1. monoclinic PbYAgS<sub>3</sub> (space group C2/m): r²SCAN shifted to the HSE06 gap refractive index n (λ → ∞) 2.81, high-frequency dielectric constant 7.92, index of refraction at 589 nm 3.13, birefringence in the long-wavelength limit 0.184, birefringence value (Δn) at λ = 589 nm 0.360, absorption threshold for vertical transitions at α = 1 μm⁻¹ 2.30 eV
2. orthorhombic MgHfO<sub>3</sub> (space group Cmcm): r2SCAN average net Bader charge per Mg atom 1.77 e, average net Bader charge per Hf atom 2.70 e, average net Bader charge per O atom -1.49 e
3. cubic Ba<sub>2</sub>AlSbO<sub>6</sub> (space group Fm-3m): r2SCAN CBM effective mass 0.29 m0
4. orthorhombic Sr<sub>2</sub>NiAuIn<sub>4</sub> (space group Amm2): r2SCAN formation energy -0.52 eV atom⁻¹